With DFT (r2SCAN), we obtain for ordered KNa0.5Li0.5O (space group Ibam) a density of states effective mass for electrons of 0.45 m_e, an effective density of states at the conduction band edge at room temperature of 7.5e+18 per cm³, an E_CB2 − E_CB1 of 1.01 eV, an effective mass of holes of 4.0 m_e, an effective hole mass for density of states calculations of 5.3 m_e and a valence band effective density of states Nv at room temperature of 3.1e+20 per cm³.
With DFT (r2SCAN), we obtain for Na2ZrTeS2 (space group C2/m) a density of states effective mass for electrons of 3.2 m_e, an effective density of states at the conduction band edge at room temperature of 1.4e+20 per cm³, an E_CB2 − E_CB1 of 0.09 eV, an effective mass of holes of 0.54 m_e, an effective hole mass for density of states calculations of 0.69 m_e and a valence band effective density of states Nv at room temperature of 1.4e+19 per cm³.
Calculations on Cs2KAsBr6 (space group Fm-3m) with r2SCAN+rVV10 yield a density of states effective mass for electrons of 1.4 m_e, an effective density of states at the conduction band edge at room temperature of 4e+19 per cm³, an E_CB2 − E_CB1 of 0.55 eV, an effective mass of holes of 3.1 m_e, an effective hole mass for density of states calculations of 9.6 m_e and a valence band effective density of states Nv at room temperature of 7.4e+20 per cm³.
Calculations on C4H6N10 (space group P21/c) with r2SCAN+rVV10 yield a density of states effective mass for electrons of 7.1 m_e, an effective density of states at the conduction band edge at room temperature of 4.7e+20 per cm³, an E_CB2 − E_CB1 of 0.00 eV, an effective mass of holes of 4.0 m_e, an effective hole mass for density of states calculations of 5.7 m_e and a valence band effective density of states Nv at room temperature of 3.4e+20 per cm³.
With r2SCAN+rVV10, we obtain for Sr3PbCl8 (space group I4/mmm) a density of states effective mass for electrons of 2.9 m_e, an effective density of states at the conduction band edge at room temperature of 1.2e+20 per cm³, an E_CB2 − E_CB1 of 0.27 eV, an effective mass of holes of 1.7 m_e, an effective hole mass for density of states calculations of 2.7 m_e and a valence band effective density of states Nv at room temperature of 1.1e+20 per cm³.
Calculations on Cs2LiFeBr6 (space group Fm-3m) with r2SCAN+U+rVV10 yield a density of states effective mass for electrons of 2.5 m_e, an effective density of states at the conduction band edge at room temperature of 9.8e+19 per cm³, a gap to the next-higher conduction band in the same spin channel of 0.16 eV, an effective mass of holes of 1.5 m_e, an effective hole mass for density of states calculations of 3.1 m_e and a valence band effective density of states Nv at room temperature of 1.4e+20 per cm³.
With r2SCAN+rVV10, we obtain for BaSbO2I (space group Cmcm) a density of states effective mass for electrons of 1.1 m_e, an effective density of states at the conduction band edge at room temperature of 2.8e+19 per cm³, an E_CB2 − E_CB1 of 0.54 eV, an effective mass of holes of 2.6 m_e, an effective hole mass for density of states calculations of 4.4 m_e and a valence band effective density of states Nv at room temperature of 2.3e+20 per cm³.
Calculations on HoYO2Te (space group P21/m) with DFT (r2SCAN) yield a density of states effective mass for electrons of 1.1 m_e, an effective density of states at the conduction band edge at room temperature of 3e+19 per cm³, an E_CB2 − E_CB1 of 0.00 eV, an effective mass of holes of 0.57 m_e, an effective hole mass for density of states calculations of 2.1 m_e and a valence band effective density of states Nv at room temperature of 7.8e+19 per cm³.
Calculations on K3CeTm3S8 (space group R-3m) with r2SCAN+rVV10 yield a density of states effective mass for electrons of 32 m_e, an effective density of states at the conduction band edge at room temperature of 4.6e+21 per cm³, an E_CB2 − E_CB1 of 0.18 eV, an effective mass of holes of 1.3 m_e, an effective hole mass for density of states calculations of 2.9 m_e and a valence band effective density of states Nv at room temperature of 1.3e+20 per cm³.
With r2SCAN+rVV10, we obtain for BaTe3S6 (space group Cmc21) a density of states effective mass for electrons of 1.1 m_e, an effective density of states at the conduction band edge at room temperature of 2.8e+19 per cm³, an E_CB2 − E_CB1 of 0.13 eV, an effective mass of holes of 0.55 m_e, an effective hole mass for density of states calculations of 1.1 m_e and a valence band effective density of states Nv at room temperature of 2.8e+19 per cm³.
With DFT (r2SCAN), we obtain for HoErAg2Se4 (space group Cmm2) a density of states effective mass for electrons of 0.45 m_e, an effective density of states at the conduction band edge at room temperature of 7.6e+18 per cm³, an E_CB2 − E_CB1 of 0.21 eV, an effective mass of holes of 0.57 m_e, an effective hole mass for density of states calculations of 0.56 m_e and a valence band effective density of states Nv at room temperature of 1e+19 per cm³.
Calculations on Ba4SiI4 (space group C2/m) with r2SCAN+rVV10 yield a density of states effective mass for electrons of 0.61 m_e, an effective density of states at the conduction band edge at room temperature of 1.2e+19 per cm³, an E_CB2 − E_CB1 of 0.71 eV, an effective mass of holes of 2.1 m_e, an effective hole mass for density of states calculations of 5.0 m_e and a valence band effective density of states Nv at room temperature of 2.8e+20 per cm³.